* Ir3Ti2Zr3 [P63/mcm], Fe at the Ir position (Fe_Ir), 16.7% Fe-doped: r²SCAN lattice constant a 7.836 Å, lattice constant c 5.303 Å, mean distance from the doped site to its 11 nearest neighbours 2.783 Å, change in volume per atom -1.408 %
* As5ScY4 [I4/m], Ti at the Sc position (Ti_Sc), 1 of 4 replaced: LDA density of states within about 0.4 eV of the Fermi level 0.186 states/eV per atom
* MoO8WZr [Cm]: evGW0@r2SCAN computed band gap 4.9 eV
* Ag3Cl6K [Cmmm]: GGA-PBEsol volume 25 Å³ per atom
* ZrSn4S10, Cl substituting for S (site 2 of 5) in a sheet, 1 in 20: r²SCAN lattice constant a 3.669 Å, lattice constant b 16.23 Å, height between the outermost atoms 3.103 Å, mean distance from the doped site to its 3 nearest neighbours 2.783 Å, change in area per atom 0.912 %
* RbK4CuO2Se [P4/mmm], neutral Rb vacancy, 36-atom cell: GGA-PBEsol largest shift of a host atom 0.259 Å
* Al8Cu2IrRu [P422], neutral vacancy on the Ir sublattice (V_Ir), 48 atoms per supercell, pure elements as reference: rev-vdW-DF2 (remark: doubtful: it includes the strain energy of another functional's geometry) formation energy 2.2 eV
* Ag2Au2Ti5Zr3 [Imm2]: r²SCAN mean distance from Ti to its 12 nearest neighbours 2.977 Å